According to r²SCAN+rVV10, hexagonal yttrium indium oxide in P6_3cm has a magnetic moment per atom of 0.0 μB/atom.

According to r²SCAN, V2Ni in P4_2/mnm (remark: the magnetic order is undecided) has a magnetic moment per atom of 0.1 μB/atom.

According to r²SCANh, orthorhombic bismuth tantalate has a magnetic moment per atom of 0.0 μB/atom.

According to HSE, AgGaSeS in Cc has a magnetic moment per atom of 0.0 μB/atom.

At the r²SCAN+rVV10 level, CaZn2Te3 in Cc shows a magnetic moment per atom of 0.0 μB/atom.

According to r²SCAN+rVV10, InPO4·H2O in P-1 has a magnetic moment per atom of 0.0 μB/atom.

At the r²SCAN+U level, CrV(P2O7)2 in P1 (remark: the magnetic order is undecided) shows a magnetic moment per atom of 0.1 μB/atom.

According to r²SCAN+rVV10, SrGaGeH in P3m1 has a magnetic moment per atom of 0.0 μB/atom.

At the r²SCAN level, AgMgInSe3 in C222 shows a magnetic moment per atom of 0.0 μB/atom.

According to r²SCAN, CoCr2Se4 in C2/m has a magnetic moment per atom of 0.0 μB/atom.

At the r²SCAN level, TaNb2Au in Cmmm shows a magnetic moment per atom of 0.0 μB/atom.

According to r²SCAN+U, perovskite MnVO3 has a magnetic moment per atom of 0.0 μB/atom.

At the r²SCAN level, Hf4TiN4 in I4/m (remark: the magnetic order is undecided) shows a magnetic moment per atom of 0.0 μB/atom.

At the r²SCAN level, InGaTe3 in Cc shows a magnetic moment per atom of 0.0 μB/atom.

At the HSE level, LiGaO2 in Pna21 shows a magnetic moment per atom of 0.0 μB/atom.

According to r²SCAN, LaCrOSe2 in Pnma (remark: the magnetic order is undecided) has a magnetic moment per atom of 0.6 μB/atom.